Calculations on InB5N4P2 (P-6m2) with rVV10 (remark: without LO-TO splitting) yield a highest phonon wavenumber at q = 0 (without LO–TO splitting) of 1153 cm-1.

With PET-OMat-S (machine-learned potential), we obtain for Al3Co4Ni (P4mm, #99) (remark: without LO-TO splitting) a highest phonon wavenumber at q = 0 (without LO–TO splitting) of 387 cm-1.

With PET-OMAD-S (machine-learned potential), we obtain for Rb4KNaBi2 (P-6m2) (remark: without LO-TO splitting) a highest phonon wavenumber at q = 0 (without LO–TO splitting) of 132 cm-1.

Calculations on As2In3Sb (Immm, #71) with PET-OMAD-S (machine-learned potential) (remark: without LO-TO splitting) yield a highest phonon wavenumber at q = 0 (without LO–TO splitting) of 165 cm-1.

With HSE06+D3(BJ), we obtain for C10H8Br2Cl2N2Pt (P-1, #2) (remark: without LO-TO splitting) a highest phonon wavenumber at q = 0 (without LO–TO splitting) of 3244 cm-1.

Calculations on NiS4Sc2 (Fd-3m, #227) with PET-OMat-S (machine-learned potential) (remark: not the ground state; without LO-TO splitting) yield a highest phonon wavenumber at q = 0 (without LO–TO splitting) of 337 cm-1.

With PBEsol, we obtain for BaHOI (P63mc) (remark: without LO-TO splitting) a highest phonon wavenumber at q = 0 (without LO–TO splitting) of 3586 cm-1.

Calculations on AlCa8CdZn6 (Cmmm, #65) with PET-OMat-S (machine-learned potential) (remark: without LO-TO splitting) yield a highest phonon wavenumber at q = 0 (without LO–TO splitting) of 213 cm-1.

With HISS, we obtain for CCoGaMo (P-6m2, #187) (remark: without LO-TO splitting) a highest phonon wavenumber at q = 0 (without LO–TO splitting) of 636 cm-1.

Calculations on Ir3Pd3ScY5 (Imm2, #44) with MACE-MPA-0 (machine-learned potential) (remark: without LO-TO splitting) yield a highest phonon wavenumber at q = 0 (without LO–TO splitting) of 195 cm-1.

Calculations on AlInTe3 (R3m, #160) with PET-OMat-S+D3(BJ) (machine-learned potential) (remark: without LO-TO splitting) yield a highest phonon wavenumber at q = 0 (without LO–TO splitting) of 281 cm-1.

With PBEsol, we obtain for ordered Al0.6Ga0.4N (I-4m2, #119) (remark: without LO-TO splitting) a highest phonon wavenumber at q = 0 (without LO–TO splitting) of 808 cm-1.

With PBEsol, we obtain for Al7Fe2NiRu4 (C2/m, #12) (remark: without LO-TO splitting) a highest phonon wavenumber at q = 0 (without LO–TO splitting) of 378 cm-1.

Calculations on MoPt4Rh3 (I4/mmm, #139) with PET-OMat-S (machine-learned potential) (remark: without LO-TO splitting) yield a highest phonon wavenumber at q = 0 (without LO–TO splitting) of 201 cm-1.

Calculations on CoFe8Pt3 (P2/m) with PBEsol (remark: without LO-TO splitting) yield a highest phonon wavenumber at q = 0 (without LO–TO splitting) of 287 cm-1.

With MACE-MPA-0 (machine-learned potential), we obtain for AuTiZn2 (P4/mmm, #123) (remark: without LO-TO splitting) a highest phonon wavenumber at q = 0 (without LO–TO splitting) of 210 cm-1.